1. La2ReO5 (space group I4/m), (211) surface: DFT (r2SCAN) VBM depth below vacuum 4.75 eV
2. CoAs2O6 (space group P-31m): r²SCAN+U (remark: without LO-TO splitting) ω_max(Γ) 742 1/cm
3. Ga2BiTe4 (space group P4/nnc): G0W0 from r²SCAN (with r²SCAN's spin-orbit coupling added) computed minimum direct band gap (G0W0+SOC) 1.60 eV, computed offset of the smallest direct gap above the band gap in G0W0 with SOC 0.18 eV
4. CuPd7 (space group Fm-3m): OFR2 crystallographic density D_x 11.77 g cm⁻³, total DOS at the Fermi energy 1.77 per eV per atom
5. In2HgO4 (space group Fd-3m): HSE06, with r²SCAN's spin-orbit correction computed photodiode band gap 1.55 eV
6. AlCdSbSe (space group Pmn2_1): G0W0 with the Wannier-Mott model (from r²SCAN) (remark: with the binding by the Wannier-Mott model) computed G0W0+BSE optical gap 1.64 eV, energy of the lowest-lying direct excitonic state at the G₀W₀+BSE level 1.64 eV
7. CdAg2SiTe4 (space group I-42m), temperature: 900, bands: hse06, carriers: holes, doping: 19: AMSET without the carriers' screening of phonons (r²SCAN's bands fitted to HSE06's, with spin-orbit coupling) hole mobility at 900 K (AMSET) 20 cm²/Vs, AMSET-calculated p-type mobility at 900 K along the axis with the second-highest mobility 20 cm²/Vs, ratio of POP to total scattering rate for holes in the pristine crystal at T = 900 K 91 %, inverse hole lifetime due to polar phonons in the impurity-free crystal at 900 K 115.8 per ps, AMSET-calculated mobility at 900 K for a hole concentration of 10¹⁹ cm⁻³ 18 cm²/Vs, σ (p = 10¹⁹ cm⁻³, 900 K, AMSET) 28 S/cm
8. Cs2P2S6 (space group Immm): rev-vdW-DF2 crystallographic density D_x 2.94 g cm⁻³, ΔE vs. competing phases -51 meV atom⁻¹
9. KNbCl6 (space group C2/c): a photodiode's simulation (drift-diffusion, with HSE06's gap and AMSET on r²SCAN's bands) photodiode cut-off frequency 0.05 GHz, η × f_3dB 0.05 GHz, photodiode saturation current density 2.9 A/cm², quantum efficiency at a wavelength of 355 nm 100 %
10. Sn2TeS (space group P2_1/m): DFT (r2SCAN) shear elastic modulus 16 GPa, Young's modulus 40 GPa
11. Li2BaMg10 (space group Fmmm), (110) surface: DFT (r2SCAN) work function φ 3.18 eV
12. Ti5Al2C2N (space group R-3m): DFT (r2SCAN) crystallographic density D_x 4.28 g cm⁻³, ΔE vs. competing phases 7 meV atom⁻¹, cohesive energy per atom 6.10 eV atom⁻¹, total DOS at the Fermi energy 0.41 per eV per atom
13. alpha-cesium monoantimonide: hybrid DFT (HSE06) net magnetization 0.00 μB/atom
14. SiTeS (space group P2_1/c): hybrid DFT (HSE06) computed bandgap 2.67 eV
15. RbIn3S5 (space group P2/m), (101) surface: DFT (r2SCAN) surface energy γ 0.30 J/m²
16. PdLa2Se3 (space group Pnma): r²SCAN+rVV10 computed bandgap 0.46 eV
17. Ti2LaO5 (space group Pmmn): DFT (r2SCAN) net magnetization 0.00 μB/atom
18. SrZn4Ge2 (space group Cmmm): DFT (r2SCAN) shear elastic modulus 35 GPa, Young's modulus 89 GPa
19. zinc(II) selenide: hybrid DFT (HSE06) computed bandgap 2.42 eV [measured: band gap = 2.6 eV (300 K)]
20. V2P (space group Pnma): DFT (r2SCAN) crystallographic density D_x 5.86 g cm⁻³, ΔE vs. competing phases -9 meV atom⁻¹, cohesive energy per atom 5.11 eV atom⁻¹, total DOS at the Fermi energy 0.64 per eV per atom
21. Fe14O15 (space group P-1): r²SCAN+U crystallographic density D_x 5.65 g cm⁻³, ΔE vs. competing phases 29 meV atom⁻¹
22. chalcopyrite copper gallium telluride: HSE06+D3 static dielectric constant κ 11.0
23. Sc6Te2Se (space group C2/m): DFT (r2SCAN) spectral bandwidth of optical hyperbolicity 0.00 eV, chroma 7, lightness index L* 73.4, color coordinate a* 0.00, b* 7, smallest principal plasma frequency ħω_p 1.51 eV
24. Ca3UO6 (space group R-3): r²SCAN+rVV10 shear elastic modulus 43 GPa, Young's modulus 113 GPa